First-principles data

BLYP run on NiSc5 (C2/m, #12), at a pressure of 2 GPa finished: density of states within about 0.2 eV of the Fermi level = 1.357 states/eV per atom